Crystal  Symmetry  Functional  Remark  Result
Co4Ni5  I4/mmm, no. 139  EAM (force field)  without LO-TO splitting  highest-frequency Γ mode without LO–TO splitting 274 1/cm
Sc4NS3  Cmmm, no. 65  DFT (PBEsol)  -  resistivity ρ at 300 K 30 uOhm cm
CsCdP  P6_3/mmc, no. 194  vdW-DF  -  E_form -0.5 eV atom⁻¹
CuZn2GaS4  I-4, no. 82  PET-OMAD-S (machine-learned potential)  -  E_form -0.7 eV atom⁻¹